AM05 predicts that beta-Si3N4 (0001) (7.3 Å film) (remark: doubtful: it includes the strain energy of another functional's geometry) has a specific surface energy of 2.9 J/m2. Experimentally, Si3N4 (phase not stated) has a mean surface energy of 1.8 J/m² (clean powder surface).
rev-vdW-DF2 predicts that a nanosheet of rhombohedral CrCl3 (1 layer) has an ionisation energy of 6.8 eV.